Computed values

Crystal, Symmetry, Method, Formation energy from the elements [eV atom⁻¹], experiment
LiSn2As2, R-3m, PBE+D3, -0.27, -
CsMnBr3, P63/mmc, rev-vdW-DF2, -1.28, -
orthorhombic CsLu7Se11, No. 64, rVV10, -1.76, -
orthorhombic EuBiW2O9, No. 62, r2SCAN+D4, -2.41, -
gamma-InSe, R3m, LAK, -0.74, "formation enthalpy -118 kJ/mol (rhombohedral, 298 K)"
monoclinic AuTeI, No. 14, PBE0, -0.17, -
tetragonal Na2MnGe2Se6, No. 140, DFT (LDA), -0.47, -
Tl2Hg3Se4, C2/c, DFT-PBEsol, -0.24, -
monoclinic Ba6BiB3S12, No. 14, r2SCAN+D3, -1.67, -
orthorhombic Cs4Ge(P2Se6)2, No. 29, HSEsol, -0.66, -
Ba6SbB3S12, P21/c, r2SCAN+D3, -1.67, -
cubic Na2Te, No. 225, SCAN, -1.08, formation enthalpy -351.3 kJ/mol (298 K)